DFT results

AgAlHg₂Se₄ (#121); r2SCAN+D4; minimum energy spacing between the highest and second-highest valence bands near the band edge 0.00 eV; mh* along the lightest direction 1.13 m_e; maximum eigenvalue of the hole effective-mass tensor 1.16 m_e; energy separation to the next band at the valence band maximum 0.08 eV
IrP2 (P21/c); HSE06; calculated minimum direct energy gap 2.12 eV
Au₃Cd₅ (#140); r2SCAN+rVV10, from the Fermi surface; mean plasma energy ħω_p 5.13 eV
AlAu₂GaHf₂ (#115); HSE06; calculated band gap 0.88 eV
ordered SnAs₀.₅P₀.₅ (#160); rev-vdW-DF2; magnetization M 0.00 μB/atom
CoSi (cobalt monosilicide) (#189); r²SCAN; calculated band gap 0.00 eV
CuAl2AsSe2 (I-4m2); derived from HSE06 and from r2SCAN's bands with HSE06's correction to the gap (with spin-orbit coupling); calculated band gap in the presence of spin-orbit coupling 1.79 eV
CaZnSn (P63mc); r2SCAN+rVV10; enthalpy of formation -0.61 eV/atom